First-principles data

O vacancy decorated with 2 H atoms near the amorphous La2O3/amorphous SiO2 interface, d_int = 6.0 Å (in a-SiO2, from interface #1) by HISS (remark: one site in one model; a metastable level in HSE06; the passivant doesn't stay bonded at the defect; the defect moves or rebonds away from this site; includes a wider rearrangement of the stack; its rebonding leaves an atom further out short of a bond; an unsure charge correction; the same calculation in HSE06 missed its lab check) → transition level above valence band of amorphous La2O3 (+4/+3) 1.61 eV
O vacancy near the amorphous La2O3/amorphous HfO2 interface, interface 1, depth 1.2 Å into a-La2O3, CN(Hf) = 1, CN(La) = 3 by TASK (remark: one site in one model; the glass itself may hold the carrier; the same calculation in HSE06 missed its lab check) → transition level above valence band of amorphous La2O3 (0/-1) 3.90 eV, transition level above valence band of amorphous La2O3 (-1/-2) 4.18 eV